DFT results

Formula  Case  Theory  Remark  Result
α-quartz SiO2  point defect Cu_Si, charge -1, spin 1, about C2 symmetry, nucleus: O with 1 Si at 1.58 Å and 1 Cu at 1.81 Å, 1.81 Å from the atom with the most spin, mean of 2 alike  r²SCAN on HSE06 geometries  in a test radical the isotropic part was over 25% off the all-electron value  isotropic ¹⁷O HFCC -19.6 MHz; ¹⁷O anisotropic HFCC A_aniso (A∥ = A_iso + 2A_aniso) -10.4 MHz
a-InGaZnO4 (cooling rate 3 K/ps)  O atom (bonded to 1 Ga and 3 Zn; 2.68 Å from the defect) at interstitial H (charge +1; as a hydroxyl; nearest metals Zn at 2.4 Å, Zn at 2.5 Å, In at 2.7 Å, Ga at 2.7 Å and Zn at 2.8 Å)  LAK on r²SCAN geometries  such values missed their lab check; a learned potential made the glass; includes a lasting rearrangement of the glass  ¹⁷O quadrupolar coupling constant C_Q -3.11 MHz